With SCAN, we obtain for PbCdSTe in R3m an effective mass of electrons of 0.19 m_0.
With GGA-PBEsol, we obtain for Ba2F3Cl in R3m an effective mass of electrons of 0.49 m_0.